Calculated properties

formula; symmetry; case; method; remark; result
transition state of the gas-phase silylation IrCp(CO)2 + SiH4 → Ir(SiH3)(CO)2 + CpH; -; singlet path, step 1 of 2; ωB97X-D3(BJ); -; "H-C bond distance (bond that forms during the reaction) 2.69 Å; Mayer bond order (MBO) of the H–C bond created during the reaction 0.00"
loss of one H atom from adsorbed CHOH to the Al/Ir-terminated IrAl(110) surface, leaving COH* and H*; -; -; harmonic transition-state theory on rev-vdW-DF2; this method missed its lab check on barriers; "log10 of the forward rate coefficient in s⁻¹ at 200 °C 3.5; log10 of the forward rate coefficient in s⁻¹ at 300 °C 5.2; log10 of the forward rate coefficient in s⁻¹ at 400 °C 6.4; log10 of the reverse reaction rate per site in s⁻¹ at unit coverages and 300 °C 1.5"
amorphous InGaZnO4 with 6.9 OH per nm²; -; etch step *Ga + *OH + HF(g) → *Ga-F + H2O(g) (HF turning OH into H2O, with its F going to Ga), 1.16 nm² cell; transition-state theory on ωB97M-V//r2SCAN+rVV10; "not checked against measurements; one patch of a glass that a learned potential made; the barrier may be largely the molecule's release from another site; the products lie above the transition state; the surface is metastable, as it has a lower form"; "log10 of the unimolecular rate constant in s⁻¹ at 25 °C, adsorbed state to transition state 8.6; log10 of the unimolecular rate constant in s⁻¹ at 250 °C, adsorbed state to transition state 10.0; log10 of the unimolecular rate constant in s⁻¹ at 600 °C, adsorbed state to transition state 10.8"
perovskite SrHfO3 with 1 Al for Hf and 1 Nb for Hf in 8 formula units; -; lowest arrangement found, stress-free, space group P-1; HSE06 on r2SCAN+rVV10 geometries; not checked against measurements; calculated band gap Eg 4.44 eV
4H-SiC; -; Co interstitial defect, net spin 2 μB at charge +1 and 1 μB at charge 0, in a metastable form at charge +1; HSE06 + one-dimensional multiphonon theory; "one charge is never the lowest (negative U); from an extrapolated curve; other routes probably dominate; such values missed their lab check badly, and real capture can be far faster"; "hole capture cross section by direct multiphonon emission at 150 K for the defect in charge state 0 1.6e-19 cm²; hole capture cross section by direct multiphonon emission at 450 K for the defect in charge state 0 6.9e-19 cm²; hole capture coefficient Cp at 300 K by direct multiphonon capture, initial charge state 0 2.6e-12 cm³/s; Ea(σp) near 300 K, q = 0 before capture 0.04 eV"
Ga dangling bond back-bonded to three N atoms near the Al2O3/Al0.25Ga0.75N(0001) interface; -; 0.8 Å into the Al0.25Ga0.75N from interface 1, the Ga face, (0001), of Al0.25Ga0.75N against Al2O3; HISS; "one site in one model; the same calculation in HSE06 failed its lab check on Si and SiC"; "ε(+1/0) − E_VBM, Al0.25Ga0.75N 3.48 eV; ε(0/-1) − E_VBM, Al0.25Ga0.75N 3.99 eV"
clean Si(001)-2×1 with rebonded SB steps; -; reaction SiH3Cl(g) → SiH2Cl* + H* (dissociative adsorption) at two neighbouring rebonded atoms at a step's foot (bare Si and bare Si), 4.73 nm² cell; transition-state theory on rev-vdW-DF2//r2SCAN+rVV10; "r2SCAN+rVV10 missed its lab check on barriers; the steps were kept buckled, though a level form with spins is lower in some methods"; "log10 of the gas-surface reaction rate in s⁻¹ per free site at a reactant gas pressure of 1 Torr and 400 °C 3.9; log10 of the gas-surface reaction rate in s⁻¹ per free site at a reactant gas pressure of 1 Torr and 600 °C 3.5; log10 of the gas-surface reaction rate in s⁻¹ per free site at a reactant gas pressure of 1 Torr and 800 °C 3.3; log10 of the gas-surface reaction rate in s⁻¹ per free site at a reactant gas pressure of 1 Torr and 1000 °C 3.2; log10 of the rate coefficient in s⁻¹ for crossing the barrier out of the adsorbed state at 400 °C 10.9; log10 of the rate coefficient in s⁻¹ for crossing the barrier out of the adsorbed state at 600 °C 11.1"
amorphous LaAlO3; -; reaction La-O + NH3 → La-NH2 + H-O of one molecule with one La-O bond, at one 2.37 Å bond picked for a low product, with the attacked La bonded to 6 O, and the leaving O to 4 La at angles of 96°, 115° and 138° to the bond; r2SCAN on r2SCAN+rVV10 geometries; "barely checked against measurements; a learned potential made the glass; other bonds change too; probably about 0.2 eV too low, to judge by coupled cluster on molecules; the search is unsure in glasses with a metal; includes the molecule's move from another atom, where it may react more easily; the attacked bond doesn't fully break"; reaction barrier measured from the molecule's most stable state beside the bond 1.79 eV
amorphous In-Ga-Zn-O (In:Ga:Zn = 4:2:3); -; O atom (bonded to 2 In and 1 Zn at 1.93 to 2.07 Å), defect-free, quenched sample 5; r2SCAN with semicore states; "such values missed their lab check; a learned potential made the glass; the sign means little, as η is near 1"; ¹⁷O quadrupole coupling constant (C_Q) 3.50 MHz
tetragonal (P42/nmc) HfO2 with Ce on 9.38% of the cation sites; -; stress-free, one quasi-random Hf29Ce3O64 cell; r2SCAN+rVV10; -; "mean Bader net atomic charge on cerium 2.42 e; mean Bader net atomic charge on hafnium 2.74 e; mean Bader net atomic charge on oxygen -1.35 e"
gas-phase dissociative ionization e⁻ + Ru(Me-amd)(CO) → Ru(CO)⁺ + Me-amd + 2 e⁻; -; Me-amd: N,N'-dimethylacetamidinato; r2SCAN-D4//ωB97X-D3(BJ); not checked against measurements; reaction threshold energy from thermochemistry at 0 K 11.16 eV
wurtzite GaN; P63mc; Re on Ga's site, net spin 1 μB at charge +1 and 0 μB at charge 0; HSE; -; "(+1/0) CTL above the VBM 2.87 eV; (+1/0) CTL below the CBM 0.35 eV"
La on Al's site in a stack of amorphous Al2O3 between Mo(110) electrodes with 6.2 more O per nm²; -; 9.1 Å from the electrode's outer plane at interface 2, in the amorphous Al2O3, at a site bonded to 4 O, 8.9×10¹³ per cm²; r²SCAN; "one site in one model; the defect moves or rebonds away from this site"; "charge state at the electrode Fermi level 0.00 e; number of electrons donated to the metal gate by the defect, Bader partitioning 0.03; QTAIM atomic charge of La 2.14 e; shortest bond length of the La atom, to O 2.31 Å"
gaseous RuF5; -; -; ωB97M(2)//PBE0-D3(BJ); -; BS-doublet energy relative to the quartet state 58.5 kJ/mol
gas-phase reaction GeCl3(acac) → GeCl3 + acac; -; acac: acetylacetonato; a collision-limit estimate on CCSD(T)//PBE0-D3(BJ); not checked against measurements; "upper-limit estimate of log10(k∞ / s⁻¹) at T = 200 °C -11.7; upper-limit estimate of log10(k∞ / s⁻¹) at T = 300 °C -6.1; upper-limit estimate of log10(k∞ / s⁻¹) at T = 400 °C -2.1"
Hf0.5Zr0.5O2 + 6.25 at.% Ga (cation basis), orthorhombic Pbca, antipolar, with 1.56% of O sites empty to balance the dopant charge; -; clamped to the polar phase's (111) plane at +2% biaxial strain, in its own lowest orientation, one quasi-random Hf15Zr15Ga2O63 cell; HSE06 on r2SCAN+rVV10 geometries; not checked against measurements; "highest occupied electronic level measured from that of the polar Pca2_1 film, with energies lined up at the anions -0.04 eV; conduction band edge relative to that of the polar Pca21 film, with levels aligned at the anions 0.30 eV"
the gas-phase dissociative ionization e⁻ + SiH3(NMe2) → SiH3 + NMe2⁺ + 2 e⁻; -; -; r2SCAN-D4//ωB97X-D3(BJ); "not checked against measurements; a ground state's spin is unsure; the ion is taken intact, though it has a lower isomer"; reaction threshold energy from thermochemistry at 0 K 12.05 eV
second intermediate in the aqueous cleavage of the Ge-Ge bond of GeH(GeH3)F-GeH3 (a cluster model of germanium) by HF; -; "3 further explicit waters, etchant at 1 mol/L, associative path; at this point: with the bond broken and a new group on the center"; ωB97M-V/SMD//B3LYP-D4; -; "IAO charge on the central Ge atom 1.14 e; IAO partial charge of the leaving germanium atom -0.38 e"
scission of CNH2* into CNH* and H* on the (100) face of the δ phase of Ni2Si terminated by Ni (axes b < a < c); -; -; harmonic transition-state theory on RPBE//rev-vdW-DF2; -; "log10 of the forward rate coefficient in s⁻¹ at 200 °C 6.0; log10 of the forward rate coefficient in s⁻¹ at 300 °C 7.4; log10 of the forward rate coefficient in s⁻¹ at 400 °C 8.4; log10 of the reverse reaction rate per site in s⁻¹ at unit coverages and 300 °C 2.6"
gas-phase reaction Mg(MeCp)2 → Mg(MeCp) + MeCp; -; -; a collision-limit estimate on r2SCAN-D4//PBE0-D3(BJ); not checked against measurements; "upper-limit estimate of log10(k∞ / s⁻¹) at T = 200 °C -14.4; upper-limit estimate of log10(k∞ / s⁻¹) at T = 300 °C -8.3; upper-limit estimate of log10(k∞ / s⁻¹) at T = 400 °C -4.1"
amorphous In-Ga-Zn-O (In:Ga:Zn = 1:1:4); -; O atom (of those within 4 Å) whose 1s level changes most at an O vacancy (charge +2); r2SCAN with half a core hole; "such values missed their lab check; a learned potential made the glass; some sites include a lasting rearrangement of the glass"; "ΔE_onset at the O K absorption edge (same atom, with defect minus without), mean over 16 sites -0.24 eV; O K-edge absorption onset shift relative to the same atom without the defect, minimum over 16 sites -1.13 eV; maximum signed shift among 16 sites of the O K-edge NEXAFS onset from that of the same atom in the defect-free cell 0.51 eV; 1σ spread in the O K-edge onset shift across 16 sites 0.47 eV; shift of the onset of the O K-edge absorption (relative to the same atom without the defect, mean over the 4 sites where it's bonded to 1 In, 1 Ga and 1 Zn) -0.42 eV; shift of the onset of the O K-edge absorption (relative to the same atom without the defect, mean over the 3 sites where it's bonded to 4 Zn) -0.11 eV"
BPSG dielectric containing three boron and two phosphorus atoms per 14 silicon atoms (represented by Si28B6P4O75); -; one Xe atom, at one cell's lowest site, centred 2.86 Å from the nearest atom of the undisturbed glass, closest contact Xe to O 3.22 Å, at rest; r2SCAN+rVV10; the glass is a bond-switching model; "Bader charge on Xe 0.05 e; displacement of the most displaced atom of the amorphous host 1.14 Å; strain energy of the glass network 0.16 eV; ΔE_strain remaining in the host after gas removal 0.04 eV"
cubic TiSrO3; -; C-for-Ti substitution; r²SCAN; -; "shortest C–O separation, defect charge +4 1.29 Å; off-center displacement of C (charge state +4) 1.05 Å; shortest C–O separation, defect charge 0 1.29 Å; off-center displacement of C (charge state 0) 1.03 Å"
8-formula-unit BaTiO3 perovskite supercell with 2 Sn substituted for Ti; -; one quasi-random cell, stress-free, space group Cm, pseudocubic axes a ≤ b ≤ c; r2SCAN+rVV10; "this method missed its lab check; the cell is polar, so this may be a frozen ferroelectric's response"; "soft-mode frequency along the a axis 225 cm-1; soft TO mode frequency for E ∥ b 225 cm-1; c-axis soft-mode frequency 176 cm-1; Δε_soft/ε_ion along a 0.37; relative contribution of the soft mode to the lattice dielectric constant along b 0.37; relative contribution of the soft mode to the lattice dielectric constant along c 0.18"
Ni in place of one Si atom 4.9 Å below the Ni/Si-terminated NiSi(111) surface; -; axes b < a < c; BEEF-vdW on rescaled rev-vdW-DF2 geometries; the same calculation in rev-vdW-DF2 missed its lab check on pure metals; E_f(Ni_Si) referenced to solid Si and FM bulk Ni 1.26 eV
monoclinic ZrO2; P21/c; Cl on O's site next to N on O's site, in its lowest form at each charge; DD-r2SCAN; "its two charges lie on unlike sites or axes; not checked against measurements"; "(0/-1) CTL above the VBM 5.41 eV; dε(0/-1)/dP, referenced to the VBM 14 meV/GPa; pressure coefficient of EC − ε(0/-1) -12 meV/GPa"
bare (0001)-oriented ruthenium surface; -; "F atom (bonded to C; F-C 1.35 Å; one of 2 alike) of intact adsorbed hexafluorobutadiene, coverage 0.99 per nm²"; PBEsol ΔSCF on r2SCAN+rVV10 geometries; its lab check passed, but had no case like this; binding energy of the F 1s photoemission line (zero at the Fermi level, calibrated using one measured line) 685.99 eV
a-Si3N4 slab terminated by NH2 (4.3 nm⁻²) and NH (4.3 nm⁻²); -; "bis(ethylcyclopentadienyl)ruthenium adsorbed on a full inhibitor layer of hexafluoroacetylacetone (enol) (bound by Hhfac + NH2* → C5HO2F6* + NH3; 1.7 per nm²), 1.16 nm² cell"; transition-state theory on rev-vdW-DF2//r2SCAN+rVV10; "not checked against measurements; one patch of a glass that a learned potential made; the slab has a lower form; with estimated vibrations"; log10 of the first-order rate constant for molecular desorption in s⁻¹ at 150 °C 12.8
polar Pca2₁ Hf0.5Zr0.5O2 containing Sc on 12.5% of cation sites together with compensating O-site vacancies on 3.12% of O sites; -; (111) film at 0% biaxial strain, one quasi-random Hf14Zr14Sc4O62 cell, single domain, axis 1 the long one and 3 along the polarization as counted from fluorite; r²SCAN; "not checked against measurements; functionals disagree widely"; d33,f (clamped film, out-of-plane) 0.76 pm/V
SiN(CH3)2–TiSi2(131) adsorption system (Strukturbericht C54 substrate, Si/Ti termination, Miller indices in the a < b < c setting); -; -; rev-vdW-DF2; -; "shortest N–Ti bond length between adsorbate and surface 2.20 Å; shortest Si_ads–Si_surf distance 2.41 Å; shortest Si–Ti bond length between adsorbate and surface 2.75 Å; intra-adsorbate C–N bond length 1.48 Å; intra-adsorbate N–Si bond length 1.90 Å"
TaBr on Al-terminated Al3Ta(110); -; -; optB88-vdW//rev-vdW-DF2; the same calculation in rev-vdW-DF2 missed its lab check; formation energy relative to Ta(s), HBr(g) and H2(g) -0.37 eV
methylated amorphous SiO2 (a model of SiOCH), with 2.8 Si-CH3 and 1.4 OH per nm²; -; (benzene)(1,3-cyclohexadiene)ruthenium adsorbed, 1.45 nm² cell; optB88-vdW//r2SCAN+rVV10; "not checked against measurements; one patch of a glass that a learned potential made; the slab may have a lower form"; energy change on adsorption of the intact molecule (negative if bound) -0.97 eV